DFT results

crystal, system, method, remark, result
CH2C(C)CH* + O* -> CH2C(C)C* + OH* on Ru (0001), -, rev-vdW-DF2, this method missed its lab check, activation barrier from the separately adsorbed reactants 1.85 eV
reaction ScCp2Cl* + H* → ScCpCl* + CpH* on Al/Sc-terminated Al3Sc(111), -, r²SCAN+rVV10//rev-vdW-DF2, the same calculation in rev-vdW-DF2 missed its lab check; DFT didn't follow the whole path; an earlier saddle may be higher, activation barrier from the separately adsorbed reactants 0.67 eV
CH3CH* + O* -> CH2CH* + OH* on Ir (211), -, optB88-vdW//rev-vdW-DF2, the same calculation in rev-vdW-DF2 missed its lab check, activation barrier from the separately adsorbed reactants 1.69 eV
surface step Al(C2H5)3F* + TaF4* → Al(C2H5)2F* + Ta(C2H5)F4* on the aluminum-terminated (110) face of Al3Ta, -, optB88-vdW//rev-vdW-DF2, "the same calculation in rev-vdW-DF2 missed its lab check; the saddle is only one stage's, and another may be higher; DFT didn't follow the whole path", activation barrier from the separately adsorbed reactants 0.63 eV
the reaction Si2H6* + Br* → SiH3SiH2* + HBr* on Si-terminated C54-TiSi2(111) precovered with 8.8 Br per nm², 1.36 nm² cell, rev-vdW-DF2, "this method missed its lab check on clean surfaces' barriers; the surface itself rearranges; the layer has a lower arrangement that the search missed; the barrier may be too high, as the path starts above the reactants' lowest state; the layer rearranges into a lower form than its reference; the search may have missed a lower arrangement of the layer; may include a further rebuilding of the surface; the layer is metastable", activation barrier from the separately adsorbed reactants 2.14 eV
reaction MoCp2Cl2* + Al(CH3)2* → MoCp2Cl* + Al(CH3)2Cl* on Mo(110), -, RPBE//rev-vdW-DF2, "only an estimate, as no saddle converged", activation barrier from the separately adsorbed reactants 1.04 eV
the reaction CH3N(CH3)CH2C(CH3)O* + O* → CH3N(CH3)CH2C(CH2)O* + OH* on Cu(111), -, r²SCAN+rVV10//rev-vdW-DF2, the same calculation in rev-vdW-DF2 missed its lab check; a lower minimum lies just before the saddle, activation barrier from the separately adsorbed reactants 0.11 eV
CH3N(CH3)CH2CHN(CH3)CH3* + O* -> CH3N(CH3)CHCHN(CH3)CH3* + OH* on Co (0001), -, RPBE//rev-vdW-DF2, -, activation barrier from the separately adsorbed reactants 1.34 eV
MoO(OH)(a) + H(a) → MoO(a) + H2O(a) on tetragonal MoSi2(112) (Si-terminated), -, r²SCAN+rVV10//rev-vdW-DF2, "the same calculation in rev-vdW-DF2 missed its lab check; the saddle is only one stage's, and another may be higher; DFT didn't follow the whole path", activation barrier from the separately adsorbed reactants 1.67 eV
elementary step N2H4* + Cl* ⟶ NH2NH* + HCl* on Cl-precovered Rh(111) at 6.0 Cl per nm², A = 1.01 nm², optB88-vdW//rev-vdW-DF2, the same calculation in rev-vdW-DF2 missed its lab check on clean surfaces' barriers, "activation barrier from the separately adsorbed reactants 1.48 eV; reverse activation barrier from the separately adsorbed products 0.60 eV; energy of the transition state less that on the clean surface, both relative to the gas 0.26 eV"
the reaction AlCl3* + CuI* → AlCl3I* + Cu* on Al-terminated θ-CuAl2(001), -, optB88-vdW//rev-vdW-DF2, the same calculation in rev-vdW-DF2 missed its lab check, activation barrier from the separately adsorbed reactants 0.77 eV
AlH(CH3)2 + RhCl(PF3)2 → AlH(CH3)2Cl + Rh(PF3)2 reaction with all species adsorbed on Al/Rh-terminated RhAl(110), -, optB88-vdW//rev-vdW-DF2, "the same calculation in rev-vdW-DF2 missed its lab check; a bond is so stretched that an adsorbate may be little more than its pieces; the barrier may be far too high, as the path may not begin at the reactant's lowest pose; only an estimate, as no saddle converged", activation barrier from the separately adsorbed reactants 1.51 eV
surface step Al(CH3)2Cl* + RuCl4* → Al(CH3)2Cl2* + RuCl3* on the aluminum-terminated (100) face of RuAl, -, r²SCAN+rVV10//rev-vdW-DF2, "the same calculation in rev-vdW-DF2 missed its lab check; close to its periodic image, so may depend on the cell's size; further bonds break past the saddle", activation barrier from the separately adsorbed reactants 0.67 eV
reaction Al(CH3CH(CH2)CH3)3* + Ti(N(CH3)2)2Cl2* → Al(CH3CH(CH2)CH3)3Cl* + Ti(N(CH3)2)2Cl* on Al-terminated Al3Ti(110), -, rev-vdW-DF2, this method missed its lab check, activation barrier from the separately adsorbed reactants 0.59 eV
Al(CH3)2Cl + CoCl2 → Al(CH3)2Cl2 + CoCl reaction with all species adsorbed on Al/Co-terminated CoAl(110), -, rev-vdW-DF2, "this method missed its lab check; close to its periodic image, so may depend on the cell's size; only an estimate, as no saddle converged", activation barrier from the separately adsorbed reactants 0.25 eV
the reaction Pt(CH3)3(Cp)* + H* → Pt(CH3)2(Cp)* + CH4* on Si-terminated PtSi(011) (axes b < a < c), -, optB88-vdW//rev-vdW-DF2, the same calculation in rev-vdW-DF2 missed its lab check, activation barrier from the separately adsorbed reactants 0.98 eV
the reaction MoOCl4* + SiH3* → MoOCl3* + SiH3Cl* on Si-terminated Mo3Si(110), -, r²SCAN+rVV10//rev-vdW-DF2, the same calculation in rev-vdW-DF2 missed its lab check; further bonds break past the saddle, activation barrier from the separately adsorbed reactants 0.83 eV
AlH(CH3)2I(ads) + TiI3(ads) → Ti(CH3)I3(ads) + AlH(CH3)I(ads) on Al-terminated γ-TiAl(110), -, RPBE//rev-vdW-DF2, "an adsorbate has partly split; may include the slab's own magnetism; only an estimate, as no saddle converged", activation barrier from the separately adsorbed reactants 0.31 eV
surface step NiCl* + H* → Ni* + HCl* on a Ni(111) surface, -, rev-vdW-DF2, "this method missed its lab check; probably too high; only an estimate, as no saddle converged; the top lies below the separated reactants or products", activation barrier from the separately adsorbed reactants 1.65 eV